Calculated properties

We ran r²SCAN on intermetallic Np2Ir3Al (space group P63/mmc, no. 194) and found that its magnetic moment is 0.00 μB/atom.

When LiSr(O2)3 (space group R-3, no. 148) is calculated with GGA-PBE, the magnetic moment is 0.38 μB/atom.